Crystal	Symmetry	System	Method	N↑ − N↓ in the atom's Voronoi cell [electrons]	s-projected spin magnetization within the atom's PAW sphere [electrons]	p-orbital spin population in the atom's PAW sphere [electrons]	Integrated d spin density inside the atomic PAW sphere [electrons]
4H-SiC	P63mc	N on C's site next to a vacancy of Si, 4H polytype, charge -2, spin 1/2, on the hexagonal site of C and the quasi-cubic site of Si, about C1 symmetry, nucleus: Si with 4 C at 1.83 to 1.90 Å, 1.83 Å from the atom with the most spin, the higher in isotropic coupling's size of 2 such	HSE06	0.004	-0.004	-0.009	0.010